Within r²SCAN+rVV10, one Kr atom in SiO₂ in a low-density amorphous state (at rest in the deepest energy well of a single cell, centered 3.49 Å from the closest atom of the undisturbed matrix, with a closest contact of 3.51 Å between Kr and O) (remark: the glass is a bond-switching model) is found to have a highest harmonic frequency of the guest (host atoms fixed) of 30 1/cm, a 2nd highest guest harmonic frequency in the frozen-host approximation of 20 1/cm and a 3rd highest harmonic vibrational wavenumber of the guest in the rigid glass of 10 1/cm.
One H2O molecule in porous methylated silica glass (SiCOH) containing two CH3 groups per three Si (modeled by Si₂₇C₁₈O₄₅H₅₄) (at rest in the deepest energy well of a single cell, centered 2.77 Å from the closest atom of the undisturbed matrix, with a closest contact of 2.15 Å between H and O) was studied in r²SCAN+rVV10 (remark: the glass is a bond-switching model), where its highest harmonic frequency of the guest (host atoms fixed) equals 3820 1/cm, its 2nd highest guest harmonic frequency in the frozen-host approximation equals 3720 1/cm, its 3rd highest harmonic vibrational wavenumber of the guest in the rigid glass equals 1630 1/cm, its guest harm. vib. freq. (4th highest, glass fixed) equals 420 1/cm, its guest harm. vib. freq. (5th highest, glass fixed) equals 340 1/cm and its guest harm. vib. freq. (6th highest, glass fixed) equals 280 1/cm.
Within r²SCAN+rVV10, one Kr atom in hydrogenated amorphous SiCN with 21 atomic percent hydrogen (simulated as Si₄₆N₃₂C₂₆H₂₈) (at rest in the deepest energy well of a single cell, centered 2.22 Å from the closest atom of the undisturbed matrix, with a closest contact of 2.28 Å between Kr and H) (remark: the glass is a bond-switching model) is found to have a highest harmonic frequency of the guest (host atoms fixed) of 130 1/cm, a 2nd highest guest harmonic frequency in the frozen-host approximation of 110 1/cm and a 3rd highest harmonic vibrational wavenumber of the guest in the rigid glass of 80 1/cm.
Within r²SCAN+rVV10, one H2O molecule in Si₃₂C₁₆O₄₈H₃₂ model of organosilicate glass (SiCOH) in which one bridge in four is CH₂ (transition-state structure in the ring of 7 Si and 7 O forming one cell's limiting constriction, whose centre lies 2.32 Å from the nearest atom of the undistorted network, shortest contact 1.78 Å from guest H to host O) (remark: the glass is a bond-switching model) is found to have a highest harmonic frequency of the guest (host atoms fixed) of 3780 1/cm, a 2nd highest guest harmonic frequency in the frozen-host approximation of 3700 1/cm, a 3rd highest harmonic vibrational wavenumber of the guest in the rigid glass of 1650 1/cm, a guest harm. vib. freq. (4th highest, glass fixed) of 540 1/cm, a guest harm. vib. freq. (5th highest, glass fixed) of 460 1/cm and a guest harm. vib. freq. (6th highest, glass fixed) of 450 1/cm.
One H2O molecule in organosilicate glass (SiCOH) with one methyl group to each Si (modelled as Si22C22O33H66) (at one cell's lowest site, centred 1.33 Å from the nearest atom of the undisturbed glass, closest contact H to O 1.87 Å, at rest) was studied in r²SCAN+rVV10 (remark: the glass is a bond-switching model), where its guest harm. vib. freq. (7th highest, glass fixed) equals 180 1/cm, its guest harm. vib. freq. (8th highest, glass fixed) equals 110 1/cm and its guest harm. vib. freq. (9th highest, glass fixed) equals 80 1/cm.
Within r²SCAN+rVV10, one CH4 molecule in hydrogenated amorphous SiCN with 39 atomic percent hydrogen (simulated as Si₃₆N₂₂C₂₈H₅₄) (at the transition state in the bottleneck of one cell, centered 1.97 Å from the nearest atom of the unperturbed glass, shortest contact H···H 1.70 Å) (remark: the glass is a bond-switching model) is found to have a guest harm. vib. freq. (13th highest, glass fixed) of 280 1/cm and a guest harm. vib. freq. (14th highest, glass fixed) of 230 1/cm.